DFT results

According to DFT-PBEsol, Ga₂Cu₄Y (I4/mmm) (on the lattice of YCu4Al2) has an electronic density of states near the Fermi level (within about 0.2 eV) of 0.342 states/eV per atom.
At the r²SCAN+SOC level, Ga₃PtTa₂ (R3̄m) (on the lattice of Ta2PtCu3) shows an electronic density of states near the Fermi level (within about 0.2 eV) of 0.334 states/eV per atom.
According to DFT-HSE06, HfGeSe₄ (I4₁/a) (+2.4% uniaxial strain along [100]) has an electronic density of states near the Fermi level (within about 0.4 eV) of 0.135 states/eV per atom, a strain energy of 4.762 meV/atom and an applied uniaxial stress (σ > 0 for tension) of 2.815 GPa.
According to DFT-r2SCAN, CdK₂Cl₂Br₂ (I4/mmm) has a min. optical phonon freq. at Γ (imag. as negative) of 38.90 cm⁻¹, a mean clamped-ion dielectric constant of 2.817, a zero-frequency electronic refractive index (directional average) of 1.679 and a Δn (ne − no) of 0.014.
At the PBEsol+DMFT level, AgRuSr₂Si₂ (P4̄m2) shows a largest persistent d-electron local moment in the paramagnet of 0.124 μ_B, a largest instantaneous d-shell magnetic moment of 1.428 μ_B and a ratio of the quasiparticle effective mass to the band mass of 1.061.
According to DFT-PBEsol, Hf₂O (P3̄m1) (on the lattice of Ti2O) has an electron-phonon resistivity at 300 K of 12.6 μΩ-cm.
At the DFT (LDA) level, C₂CdN₂S₂ (P2₁/c) shows a calculated band gap of 2.73 eV.
According to r²SCANh, Sn₃Pb₃SeS₅ (Cm) (-0.75% biaxial strain in the (100) plane) has a calculated band gap of 1.03 eV.